- an O vacancy with added N near the interface of amorphous HfO2 on amorphous In3GaZn2O8, 0.0 Å into the amorphous HfO2 from interface 2: TASK (remark: one site in one model; shallow levels aren't counted; a nearby site is lower; a lower state of another sort isn't counted; includes a wider rearrangement of the stack; a more oxidized form may be more stable) stable charge with the Fermi level at the VBM of amorphous In3GaZn2O8 5 e